Simulation summary

## silver tetrathiophosphate (space group Pmn2_1)
DFT-r2SCAN results
lowest zone-center optical phonon frequency (negative if imaginary): 23.71 cm⁻¹

## CsRbAu2Te2Se4 (space group C2), ε_[100] = +0.5%, uniaxial
DFT-r2SCAN results
lowest zone-center optical phonon frequency (negative if imaginary): 14.27 cm⁻¹
mean electronic dielectric constant ε_∞: 6.470
directionally averaged long-wavelength refractive index: 2.544

## Ni2AuGa (space group P4/mmm), +2.4% equibiaxial strain in (001), other strain components zero
DFT-HSE06 results
lowest zone-center optical phonon frequency (negative if imaginary): 81.63 cm⁻¹

## ScIr2CuB2 (space group Cmmm)
PET-OMat-S (machine-learned potential) results
lowest zone-center optical phonon frequency (negative if imaginary): 54.18 cm⁻¹

## Pb3Hg2SeTe4 (space group R-3m)
MACE-MPA-0 (machine-learned potential) results
lowest zone-center optical phonon frequency (negative if imaginary): -31.75 cm⁻¹

## ScAlO2Cl2 (space group Pmm2)
rVV10 results
lowest zone-center optical phonon frequency (negative if imaginary): 74.17 cm⁻¹

## Pb2IrRhN2 (space group Pmmm)
HISS results
lowest zone-center optical phonon frequency (negative if imaginary): -27.75 cm⁻¹

## BaPdO3 (space group P6_3mc), ε_[11-20] = -2.4%, uniaxial
DFT-r2SCAN results
lowest zone-center optical phonon frequency (negative if imaginary): 74.31 cm⁻¹
mean electronic dielectric constant ε_∞: 5.362
directionally averaged long-wavelength refractive index: 2.316